First-principles data

We ran r²SCAN+rVV10 on an inhibitor layer of octylphosphonic acid (bound by OctPO3H2 → PC8H18O3* + ½ H2) on bare W(110) (1.48 nm² cell, 0.7 molecules per nm²) and found that its mean O-W bond length to the surface is 2.18 Å, its mean qB of the largest adsorbed fragment of each molecule is -0.80 e and its change in surface dipole moment per simulation cell from the uninhibited surface (positive when its positive end faces outward) is 0.83 e Å.
We ran r²SCAN+rVV10 on a full inhibitor layer of acetylacetone (enol) (bound by Hacac → C5H7O2* + H*) on amorphous WO3 with an OH density of 4.1 nm⁻², as a model of native W oxide (surface cell area 1.46 nm², 0.7 molecules nm⁻²) (remark: one more molecule would fit; one patch of a glass that a learned potential made; this layer may not form) and found that its mean O-W bond length to the surface is 2.03 Å, its mean qB of the largest adsorbed fragment of each molecule is -0.47 e and its change in surface dipole moment per simulation cell from the uninhibited surface (positive when its positive end faces outward) is 0.71 e Å.